DFT-r2SCAN predicts that MnPd4In3 (space group P4/mmm) has a mean atoms-in-molecules (AIM) charge on Mn of 0.88 e, a mean atoms-in-molecules (AIM) charge on Pd of -0.67 e and a mean atoms-in-molecules (AIM) charge on In of 0.60 e.